Crystal	Case	Functional	Remark	Result
CoAl(110) slab with one Sn atom substituted at the Al site 4.1 Å below its Al/Co-terminated surface	-	RPBE on rescaled rev-vdW-DF2 geometries	the same calculation in rev-vdW-DF2 missed its lab check on pure metals	E$_{sub}$ (Sn replacing Al, solid α-Sn and solid Al references) 1.96 eV
Al in place of one Ni atom in the top plane of the ferromagnetic Ni(111) surface	-	r²SCAN+rVV10 on rescaled rev-vdW-DF2 geometries	the same calculation in rev-vdW-DF2 missed its lab check on pure metals	reaction energy for substituting Al for Ni, consuming solid Al and forming ferromagnetic solid Ni -1.62 eV; segregation energy relative to the equivalent site 4.0 Å below the surface (negative if this site is favored) -0.18 eV
Cl occupying a single Si vacancy 1.4 Å below the MnP-type RhSi(011) surface with Si termination	unit cell with b < a < c	r²SCAN+rVV10 on rescaled rev-vdW-DF2 geometries	the same calculation in rev-vdW-DF2 missed its lab check on pure metals; metastable, as the impurity lies over 1 eV lower away from the site	Cl-for-Si substitutional energy with μ(Cl) = E(HCl, gas) − ½E(H$_2$, gas) and μ(Si) = E(solid Si) per atom 3.25 eV; segregation energy relative to the equivalent site 4.2 Å below the surface (negative if this site is favored) -0.31 eV
Pt-doped stepped Rh(211) (one substitutional dopant in the top plane)	-	RPBE on rescaled rev-vdW-DF2 geometries	the same calculation in rev-vdW-DF2 missed its lab check on pure metals	Pt-for-Rh substitution energy vs. solid platinum and rhodium -0.46 eV; segregation energy relative to the equivalent site 4.5 Å below the surface (negative if this site is favored) -0.39 eV
Si-terminated CoSi$_2$(111) with one Si atom in the surface plane replaced by S	-	r²SCAN+rVV10 on rescaled rev-vdW-DF2 geometries	the same calculation in rev-vdW-DF2 missed its lab check on pure metals; the thin clean slab is slightly more stable with its upper planes slid	substitutional formation energy E$_f$ (μ_S from gaseous H$_2$S minus H$_2$, μ_Si from bulk solid Si) -0.88 eV; segregation energy relative to the equivalent site 6.1 Å below the surface (negative if this site is favored) -1.85 eV
NiSi(111) slab with one Mg atom substituted at the Si site 2.5 Å below its Ni/Si-terminated surface	unit cell with b < a < c	RPBE on rescaled rev-vdW-DF2 geometries	the same calculation in rev-vdW-DF2 missed its lab check on pure metals	Mg-for-Si substitution energy vs. solid magnesium and silicon 0.63 eV; segregation energy relative to the equivalent site 4.9 Å below the surface (negative if this site is favored) 0.02 eV
Mo on Ti's site in amorphous Ti47N33O20	mean over sites	RPBE on r²SCAN geometries	not checked against measurements; a learned potential made the glass	substitutional formation energy referenced to bulk Mo and bulk Ti 2.30 eV
one Hf atom in W(110) (substitutional site, top surface layer)	-	rev-vdW-DF2	this method missed its lab check on pure metals	Hf-for-W substitution energy vs. solid hafnium and tungsten -1.16 eV; segregation energy relative to the equivalent site 4.4 Å below the surface (negative if this site is favored) -0.83 eV
stepped Ir(211) with one Ir atom at a depth of 2.2 Å replaced by F	-	BEEF-vdW on rescaled rev-vdW-DF2 geometries	the same calculation in rev-vdW-DF2 missed its lab check on pure metals	F-for-Ir substitutional energy with μ(F) = E(HF, gas) − ½E(H$_2$, gas) and μ(Ir) = E(solid Ir) per atom 3.68 eV; segregation energy relative to the equivalent site 4.6 Å below the surface (negative if this site is favored) -0.66 eV
C in place of one Ni atom 3.8 Å below the Ni-terminated δ-Ni2Si(100) surface	axes b < a < c, C relaxes off the site	BEEF-vdW on rescaled rev-vdW-DF2 geometries	the same calculation in rev-vdW-DF2 missed its lab check on pure metals; the clean slab may be magnetic	substitution energy E$_{sub}$ with μ_C = E(CH$_4$) − 2 E(H$_2$) in the gas phase and μ_Ni from FM bulk Ni 4.24 eV
N in place of one Mo atom 5.2 Å below the Mo(111) surface	N relaxes off the site	BEEF-vdW on rescaled rev-vdW-DF2 geometries	the same calculation in rev-vdW-DF2 missed its lab check on pure metals	substitutional impurity formation energy (μ_N set by gaseous NH$_3$ minus 3/2 H$_2$, μ_Mo by bulk solid Mo) 2.71 eV
Ru_Ta substitutional defect in amorphous Cu$_{50}$Ta$_{50}$	averaged over sites	r²SCAN	not checked against measurements; a learned potential made the glass; only 2 sites gave a value	substitutional formation energy referenced to bulk Ru and bulk Ta -0.53 eV